| crystal | space group | method | result |
|---|---|---|---|
| cubic Al₄P₃N | P-43m, cubic | DFT-PBEsol | mean κ_lat (T = 300 K) 43.54 W/m-K; directionally averaged lattice thermal conductivity at 300 K without isotope scattering 43.54 W/m-K |
| tetragonal In₂Mg₂Sr | I4/mmm, tetragonal | DFT-PBEsol | atomic volume 27.7 A^3/atom |